Si, Mg$_{Si}$, charge -1, spin 1/2, about C3v symmetry, nucleus: Si with 4 Si at 2.32 to 2.36 Å, 2.32 Å from the atom with the most spin, mean of 3 alike / HSE / Voronoi spin population of the atom: 0.021 electrons / atomic s spin population ρ$_{s}$ (PAW sphere): -0.001 electrons / p-orbital spin population in the atom's PAW sphere: 0.003 electrons / d-projected spin magnetization within the atom's PAW sphere: 0.004 electrons
4H-SiC, Va$_{C}$–As$_{Si}$ center, 4H polytype, charge +2, spin 1/2, on the hexagonal site of C and the hexagonal site of Si, about C3v symmetry, nucleus: C with 4 Si at 1.88 to 1.89 Å, 4.78 Å from the atom with the most spin, mean of 3 alike / r2SCAN on HSE06 geometries / Voronoi spin population of the atom: 0.012 electrons
monoclinic HfO$_{2}$ (P2$_{1}$/c, no. 14), Va$_{O}$–Ti$_{Hf}$ center, charge -1, spin 1/2, on the O site with 3 Hf at a mean 2.08 Å, about C1 symmetry, nucleus: Hf with 7 O at 2.05 to 2.24 Å, 3.55 Å from the atom with the most spin / DD-PBE0 on HSE06 geometries / Voronoi spin population of the atom: 0.002 electrons
α-quartz SiO2 (P3221), B on Si's site next to interstitial F, charge -1, spin 1/2, about C1 symmetry, nucleus: Si with 5 O at 1.64 to 1.84 Å, 1.84 Å from the atom with the most spin / DD-PBE0 on HSE06 geometries / Voronoi spin population of the atom: -0.016 electrons